delta-Sb2Te, uniaxial [1-100] strain of -0.8% by r2SCAN+D3(BJ) → lowest optical phonon frequency at Γ (imaginary shown as negative) 24.00 cm-1
YAuZnIn (space group F-43m, No. 216) by PET-OMAD-S (machine-learned potential) → v_L (polycrystal) 3.421 km s⁻¹, transverse sound velocity v_t of the polycrystalline aggregate 1.519 km s⁻¹, Debye temperature from elastic wave velocities 188.6 K
FeN2 (space group Pnnm) by DFT (PBEsol) → a 3.823 angstrom, b 4.565 angstrom, unit cell dimension c 2.527 angstrom, volumetric mass density 6.314 g/cm3, average nearest-neighbor distance 1.522 angstrom
Hf3NbTa4Ge4 (space group Amm2, No. 38) by DFT (r2SCAN) → average volume per atom 18 Å3/atom
TiSi3C4 (space group P3m1, No. 156) by DFT (PBEsol) → effective mass of electrons 1.03 m₀
C15 NbCr2 (space group Fd-3m, No. 227) by BEEF-vdW → lowest optical phonon frequency at Γ (imaginary shown as negative) 189.8 cm-1
BaRuAs (space group P4/nmm, No. 129), -2% biaxial strain parallel to (001) by DFT (PBEsol) (remark: without LO-TO splitting) → top zone-centre optical mode 275 cm-1
HfSnO4 (space group I-4m2, No. 119), +1.6% biaxial strain parallel to (110) by PET-OMAD-S (machine-learned potential) → average κ_L at 300 K 16.34 W/(m K), phonon thermal conductivity κ_ph in the plane normal to c at 300 K 19.84 W/(m K), κ_ph ∥ c at 300 K 9.341 W/(m K), average lattice thermal conductivity of the isotopically pure crystal at 300 K 16.52 W/(m K)
HfIrCu4 (space group F-43m, No. 216) by hybrid DFT (HSE06) → calculated VBM–CBM gap 0.0 eV
AsTeBr (space group P63mc, No. 186) by rev-vdW-DF2 → effective mass of electrons 0.23 m₀
TaMoSi2As2 (space group P4mm, No. 99) by DFT (r2SCAN) → calculated VBM–CBM gap 0.0 eV
SrAsH (space group P21/m, No. 11) by PBEsol+SOC → Debye temperature from elastic wave velocities 273.2 K
Be2Cd3Te5 (space group I-4m2, No. 119) by PET-OMat-S (machine-learned potential) → G_Hill 18.65 GPa, polycrystalline Young's modulus (Hill) 48.83 GPa, elastic tensor component C11 69.44 GPa, elastic tensor component C12 20.66 GPa, elastic tensor component C13 35.10 GPa, elastic tensor component C33 64.65 GPa
CuSbTe2 (space group Pnma, No. 62) by DFT (PBEsol) → average volume per atom 28 Å3/atom
Mg3ZnAg2 (space group P4/mmm) by MS-PBEl → average volume per atom 18 Å3/atom
AuIrSe2 (space group R-3m, No. 166) by PET-OMat-S (machine-learned potential) → lowest optical phonon frequency at Γ (imaginary shown as negative) 63.57 cm-1